{"formula": "BeS", "sg": "P-3m1", "case": "-2% biaxial strain in the (0001) plane", "xc": "rVV10", "E_strained − E_unstrained [meV atom⁻¹]": 9.299, "⟨σ∥⟩ (tension positive) [GPa]": -4.561}
{"formula": "In4SeS3", "sg": "Cm, #8", "case": "+0.5% (100) biaxial strain", "xc": "LDA", "E_strained − E_unstrained [meV atom⁻¹]": 0.368, "⟨σ∥⟩ (tension positive) [GPa]": 0.452}